DFT results

| Crystal | Symmetry | System | Method | Result |
|---|---|---|---|---|
| BCaCo3Cu | P6/mmm | +1.5% isotropic strain within the (0001) plane | PET-OMat-S (machine-learned potential) | energy difference ΔE with respect to the unstrained lattice 2.970 meV per atom; average in-plane stress (tensile positive) 2.431 GPa |
| Ge2PbTe3 | P21/m | - | PET-OMat-S (machine-learned potential) | lowest optical phonon frequency at Γ (imaginary shown as negative) 25.65 1/cm |